Calculated properties

| formula | system | method | remark | result |
|---|---|---|---|---|
| α-cristobalite SiO2(101) with 4.9 single silanols per nm² | band of the Si-O stretch of OH bonded to Si (mixed with the motion of the slab's own bonds; 2 modes per cell) at the reacting site after the step O-HfI3* + H2O → O-HfI2(OH)* + HI (earlier: HfI4 binds at O-H and loses I as HI), 1.6 nm² cell | PBEsol | the product may have lower forms | mean bond distance of the stretching bonds 1.626 Å |
| hydroxylated monoclinic HfO2(-111), with 2.3 terminal OH and 2.3 bridging OH per nm² | band of the symmetric C-H stretch of CH3 bonded to S (one mode per cell) at the reacting site after the step OH* + MeSO3H → O3SMe* + H2O, 1.3 nm² cell | r2SCAN+rVV10 | the product may have lower forms | mean bond distance of the stretching bonds 1.089 Å; bond-projected interatomic force constant in Cartesian coordinates 31.4 eV/Å² |
| OH-terminated amorphous InGaZnO4 (6.9 OH nm⁻²) | band of the C-C stretch of CH3 bonded to C (mixed with the rock of CH3 bonded to C; the 2nd highest in wavenumber of 4 such; one mode per cell) at the reacting site before the step O-SiH2(NHtBu)* + H2O → O-SiH2(OH)* + tBuNH2 (earlier: SiH2(NHtBu)2 binds at O-H and loses NHtBu as tBuNH2), simulation cell of 1.2 nm² | rev-vdW-DF2 | one small patch, and a learned potential made the glass | mean bond distance of the stretching bonds 1.537 Å |
| bare Ir(111) | band of the Ir-H stretch of IrH bonded to 9 Ir (one mode per cell) at the reacting site after the step H2O → OH* + H* (H2O dissociates at a bond to H), 1.0 nm² cell | r2SCAN+rVV10 | the product may have lower forms | mean bond distance of the stretching bonds 1.600 Å; bond-projected interatomic force constant in Cartesian coordinates 15.7 eV/Å² |
| β-Si3N4(0001) (NH2: 6.0 nm⁻², NH: 6.0 nm⁻²) | band of the Si-N stretch of NH2 bonded to Si (2 modes per cell) at the reacting site after the step N-H* + Si(nPr)Cl3 → N-Si(nPr)Cl2* + HCl, simulation cell of 1.5 nm² | r2SCAN+rVV10 | the product may have lower forms | mean bond distance of the stretching bonds 1.721 Å; bond-projected interatomic force constant in Cartesian coordinates 20.9 eV/Å² |
| clean Si(001)-2×1 | band of the Ge-H stretch of GeH bonded to three Si (one mode per cell) at the reacting site after the step NH3(g) → NH2* + H* (at neighbouring atoms of two dimers in one row (bare Ge and bare Ge)), 2.4 nm² cell | r2SCAN+rVV10 | the product may have lower forms | mean bond distance of the stretching bonds 1.532 Å; bond-projected interatomic force constant in Cartesian coordinates 15.7 eV/Å² |
| fluorinated monoclinic ZrO2(-111), with 18.0 F per nm² | band of the antisymmetric Zr-F stretch of F bonded to three Zr (mixed with the Zr-F stretch of F bonded to two Zr; one mode per cell), simulation cell of 1.3 nm² | rev-vdW-DF2 | - | mean bond distance of the stretching bonds 2.085 Å |
| clean (010) surface of the β polymorph of Ga2O3 | band of the Ga-O stretch of O bonded to Ga and Mo (one mode per cell) at the reacting site after the step MoO2Cl2 → MoO2Cl* + Cl*, simulation cell of 1.4 nm² | PBEsol | other bonds also changed, which the equation doesn't show; the product may have lower forms | mean bond distance of the stretching bonds 1.886 Å |